{"formula": "bare copper(111)", "case": "reaction Si(OH)(OtBu)3 → C12H27O4Si* + H* (by O-H scission; Si(OH)(OtBu)3 = tris(tert-butoxy)(hydroxy)silane) at a full inhibitor layer of butanethiol (bound by BuSH → C4H9S* + ½ H2; 6.1 per nm²), in-plane cell area 1.48 nm², pressure of the gas 10 Pa", "xc": "transition-state theory on optB88-vdW//r2SCAN+rVV10", "remark": "not checked against measurements; a structure isn't fully relaxed; a surface atom is drawn up, over an unknown barrier; an inhibitor lifts off the surface, over an unknown barrier; from a constrained structure, not a true saddle; includes a rearrangement of the surface; the final products' energy is unknown; with estimated vibrations", "log₁₀ of the net reaction rate per surface site (s⁻¹) at 150 °C, side reactions ignored": -38.0, "log₁₀ of the net reaction rate per surface site (s⁻¹) at 250 °C, side reactions ignored": -31.1, "log₁₀ of the net reaction rate per surface site (s⁻¹) at 350 °C, side reactions ignored": -26.4}
{"formula": "bare cobalt(0001)", "case": "reaction [C4H7O]* + Ru(tmm)(CO)3 → [C4H7O]Ru(tmm)(CO)2* + CO (Ru(tmm)(CO)3 = tricarbonyl(trimethylenemethane)ruthenium) at a full inhibitor layer of butanal (bound by butanal → C4H7O* + ½ H2; 6.1 per nm²), in-plane cell area 1.47 nm², pressure of the gas 10 Pa", "xc": "transition-state theory on optB88-vdW//r2SCAN+rVV10", "remark": "not checked against measurements; from a constrained structure, not a true saddle; the final products' energy is unknown; with estimated vibrations", "log₁₀ of the net reaction rate per surface site (s⁻¹) at 150 °C, side reactions ignored": -69.4, "log₁₀ of the net reaction rate per surface site (s⁻¹) at 250 °C, side reactions ignored": -56.4, "log₁₀ of the net reaction rate per surface site (s⁻¹) at 350 °C, side reactions ignored": -47.5}
{"formula": "amino-functionalized HfO2(001) (monoclinic phase, μ-NH2 coverage 3.8/nm², μ-OH coverage 3.8/nm²)", "case": "reaction N-H* + MoO2Cl2 → N-MoO2Cl* + HCl, in-plane cell area 1.06 nm², pressure of the gas 10 Pa", "xc": "transition-state theory on optB88-vdW//r2SCAN+rVV10", "remark": "not checked against measurements; the slab has a lower form", "Arrhenius activation energy for desorption of the gaseous product at 250 °C [eV]": 0.53, "log10 k_des (k_des in s⁻¹) for the gaseous product at 250 °C": 10.6}
{"formula": "amorphous Al2O3 with 7.2 OH per nm²", "case": "reaction SiMe2Cl2 → SiMe2Cl* + Cl* (with one of the surface's OH pulled off it and onto the Si in the product's settled form, so that the unit has no bond to the surface; SiMe2Cl2 = dichlorodimethylsilane), 1.11 nm² cell", "xc": "HSE06-D3(BJ)//r2SCAN+rVV10", "remark": "r2SCAN+rVV10 missed its lab check on barriers; a lower path may exist; one patch of a glass that a learned potential made; the slab has a lower form", "Ea from the adsorbed state [eV]": 1.19, "ETS relative to the separated reactants [eV]": 0.20}
{"formula": "amorphous WO3 with 4.1 × 10¹⁴ OH/cm² (model of W native oxide)", "case": "tetrakis(dimethylamido)hafnium adsorbed on a full inhibitor layer of butylphosphonic acid (bound by BuPO3H2 + OH* → PC4H10O3* + H2O; 1.4 per nm²), less one molecule per cell,, in-plane cell area 1.46 nm², pressure of the gas 10 Pa", "xc": "transition-state theory on optB88-vdW//r2SCAN+rVV10", "remark": "not checked against measurements; one patch of a glass that a learned potential made; with estimated vibrations", "log10 of the equilibrium fractional coverage by the intact molecule at 250 °C, ignoring reactions": -4.6}
{"formula": "bare tantalum(110)", "case": "reaction SiMe3(NMe2) → SiMe3* + NMe2* (SiMe3(NMe2) = (dimethylamino)trimethylsilane), in-plane cell area 1.23 nm², pressure of the gas 10 Pa", "xc": "transition-state theory on r2SCAN+rVV10", "remark": "this method missed its lab check on sticking probabilities; a higher saddle may lie on the way; an unconfirmed saddle; with estimated vibrations", "log10 of the prefactor of the reaction from the adsorbed state in s⁻¹ at 250 °C": 10.9, "log10(k/s⁻¹) from the adsorbed state at 250 °C": 6.5}
{"formula": "hydroxylated monoclinic ZrO2(-111), with 4.5 bridging OH per nm²", "case": "reaction O-H* + MoO2Cl2 → O-MoO2Cl* + HCl at a full inhibitor layer of butanethiol (bound by BuSH + OH* → C4H9S* + H2O; 3.0 per nm²), 1.33 nm² cell", "xc": "ωB97M-V//r2SCAN+rVV10", "remark": "not checked against measurements; from a constrained structure, not a true saddle; the products lie above the transition state", "ETS relative to the separated reactants [eV]": -0.86, "shift of the transition-state energy by the inhibitor, inhibited less uninhibited surface, each at its best site [eV]": 1.28}
{"formula": "bare W(110)", "case": "Mo(C6H6)2 adsorbed on a full inhibitor layer of butanethiol (bound by BuSH → C4H9S* + ½ H2; 6.1 per nm²), less one molecule per cell,, 1.48 nm² cell", "xc": "r2SCAN+rVV10", "remark": "not checked against measurements; a structure isn't fully relaxed; the reference layer relaxed to a lower form", "molecular adsorption energy (negative if bound) [eV]": -0.53}
{"formula": "AlN(0001), with NH2 on three in four of the top Al atoms and NH3 on the rest, carrying the product of Mo(PhEt)2 → Mo(PhEt)* + PhEt", "case": "reaction Mo(PhEt)* + H2 → MoH(PhEt·H)*, 1.00 nm² of surface per supercell", "xc": "HSE06-D3(BJ)//r2SCAN+rVV10", "remark": "not checked against measurements; its electronic state is in doubt; the path runs on past a lower product; the polar slab has an unscreened field; the precursor's own reaction is doubtful; the reference surface relaxed to a lower form", "reaction energy to the adsorbed products, relative to the separated reactants [eV]": 0.57}
{"formula": "OH-terminated disordered RuO2 layer on Ru(0001) at 3.8 OH/nm², modelling native ruthenium oxide", "case": "reaction Ru(tmm)(CO)3 → Ru(tmm)(CO)2* + CO (Ru(tmm)(CO)3 = tricarbonyl(trimethylenemethane)ruthenium) at a full inhibitor layer of acetylacetone (enol) (bound by Hacac + OH* → C5H7O2* + H2O; 2.5 per nm²), in-plane cell area 1.57 nm², pressure of the gas 10 Pa", "xc": "transition-state theory on optB88-vdW//r2SCAN+rVV10", "remark": "not checked against measurements; from a constrained structure, not a true saddle; its electronic state is in doubt; one patch of a glass that a learned potential made; the constraint may raise the top; the true top may be higher; with estimated vibrations", "Arrhenius activation energy referenced to the adsorbed state at 250 °C [eV]": 1.64, "log10(k/s⁻¹) from the adsorbed state at 250 °C": -3.1, "log10 of the fraction of impinging molecules that react at 250 °C": -10.5}
{"formula": "amorphous SiO2 with 4.1×10¹⁴ OH/cm²", "case": "tricarbonyl(trimethylenemethane)ruthenium adsorbed on a full inhibitor layer of octylphosphonic acid (bound by OctPO3H2 + OH* → PC8H18O3* + H2O; 4.1 per nm²), in-plane cell area 1.45 nm², pressure of the gas 10 Pa", "xc": "transition-state theory on r2SCAN+rVV10", "remark": "not checked against measurements; one patch of a glass that a learned potential made; the slab has a lower form; with estimated vibrations", "log10 of the equilibrium fractional coverage by the intact molecule at 250 °C, ignoring reactions": -8.8}
{"formula": "hydroxylated hexagonal La2O3(0001) (10.0 OH/nm²)", "case": "tetrakis(dimethylamido)hafnium adsorbed on a full inhibitor layer of butanethiol (bound by BuSH + OH* → C4H9S* + H2O; 5.8 per nm²), less one molecule per cell,, 1.20 nm² of surface per supercell", "xc": "transition-state theory on optB88-vdW//r2SCAN+rVV10", "remark": "not checked against measurements; the slab has a lower form; the surface has many forms, and lower ones may exist; with estimated vibrations", "log10 of the molecular desorption rate constant in s⁻¹ at 150 °C": 8.4, "log10 of the molecular desorption rate constant in s⁻¹ at 250 °C": 10.5, "log10 of the molecular desorption rate constant in s⁻¹ at 350 °C": 11.8}